{"formula": "LuAu3", "sg": "Pmmn", "xc": "r²SCAN", "density ρ [g/cm³]": 16.70, "⟨dNN⟩ [Å]": 2.933, "cell length a [Å]": 4.956, "b-axis length [Å]": 6.068, "c [Å]": 5.066, "mean interatomic distance between lutetium and its 12 nearest neighbouring atoms [Å]": 3.000}
{"formula": "MgMo2Si2", "sg": "P4/mbm", "case": "Ta substituting for Mo, substitution level 1/12", "xc": "HLE17", "average DOS within approximately ±0.4 eV of the Fermi level [states/eV per atom]": 0.277}
{"formula": "Ga3PAsSb", "sg": "P-4m2", "case": "Sn substituting for As, substitution level 1/4", "xc": "HSE", "remark": "doubtful: it includes the strain energy of another functional's geometry", "substitutional energy [eV]": 1.75}
{"formula": "rock-salt SnTe", "sg": "Fm-3m", "case": "Pt substituting for Sn, 1 in 16", "xc": "DFT-LDA", "remark": "doubtful: it includes the strain energy of another functional's geometry", "substitutional energy [eV]": 1.65}
{"formula": "SrIrNiSb2(100) slab", "sg": "P4/nmm", "case": "6.8 Å slab", "xc": "SevenNet-l3i5 (machine-learned potential)", "E_surf [J/m²]": 0.57}
{"formula": "TaW3Mo4", "sg": "Pmmm", "case": "Re substituting for W (site 2 of 2), substitution level 1/12", "xc": "GGA-PBEsol", "substitutional energy [eV]": 0.13}
{"formula": "Zr5Ru4Ni", "sg": "P4/mmm", "case": "(110) surface, 9.1 Å film", "xc": "r2SCAN+rVV10", "average DOS within approximately ±0.2 eV of the Fermi level [states/eV per atom]": 0.722}
{"formula": "M'-YTaO4", "sg": "P2/c", "case": "Pb substituting for Y, 1 in 4", "xc": "GGA-PBEsol", "substitutional energy [eV]": 7.88}